We ran PET-MAD-S 1.6+D3(BJ) (machine-learned potential) on TiNa$_2$F$_6$ in P$\bar{3}$1m and found that its c$_{44}$ is 42.45 GPa, its Poisson's ratio (Voigt–Reuss–Hill average) is 0.282, its v$_L$ (polycrystal) is 5.411 km/s, its transverse wave speed c$_T$ in a polycrystalline solid is 2.981 km/s and its Θ$_D$ (elastic) is 426.4 K.
When Na3Ca3Sb2Bi in P-62m (on the lattice of Na3Sr3Sb2Bi) is calculated with GGA-PBEsol, the c$_{33}$ is 52.07 GPa, the c$_{44}$ is 17.53 GPa, the Poisson's ratio (Voigt–Reuss–Hill average) is 0.179, the v$_L$ (polycrystal) is 3.476 km/s, the transverse wave speed c$_T$ in a polycrystalline solid is 2.173 km/s and the Θ$_D$ (elastic) is 225.5 K.
When Ni$_2$SnSeS$_2$ in C2/m is calculated with GGA-PBEsol, the formation energy from the elements is -0.40 eV/atom.
When Pb$_2$Ru$_2$LaSr in P4mm is calculated with HSE06 hybrid DFT, the atomic volume is 26.5 Å^3/atom.
When Pb$_2$RuCaO$_6$ in R3 (R3 site ordering, fraction of unlike pairs = 71%) is calculated with HISS (remark: doubtful), the theoretical VBM–CBM gap is 0.28 eV.
We ran r2SCAN meta-GGA on Ge$_2$Si$_{11}$C in Imm2 (P = 3 GPa) and found that its electronic density of states near the Fermi level (within about 0.4 eV) is 0.042 states/eV per atom.
We ran HISS on CoAl$_7$MoTa$_2$ in Cm and found that its theoretical VBM–CBM gap is 0.00 eV.
When CoV$_4$Se$_8$ in C2/m is calculated with PET-OMat-S (machine-learned potential), the isotropic shear modulus μ (Hill approximation) is 19.20 GPa, the VRH-averaged elastic modulus E is 50.78 GPa, the Poisson's ratio (Voigt–Reuss–Hill average) is 0.322, the v$_L$ (polycrystal) is 3.439 km/s, the transverse wave speed c$_T$ in a polycrystalline solid is 1.762 km/s and the Θ$_D$ (elastic) is 222.3 K.